Computed values

formula  space group  case  method  result
AlN  F-43m  Pd-on-Al substitution (PdAl), 1 out of 27  PBEsol+DMFT  largest lasting moment of a d shell in the paramagnet 1.008 μB; largest instantaneous moment of a d shell 1.359 μB
BaSiO3  R-3m  -  revTPSS  hole mass (harmonic mean over directions) 1.834 m_e